Simulation summary

crystal & symmetry & system & method & ΔE$_f$ [eV] \\
\hline
In3Ga3S8 & Imm2 & neutral S vacancy (site 2 of 4), 28-atom cell, from the pure elements & SevenNet-l3i5 (machine-learned potential) & 0.86 \\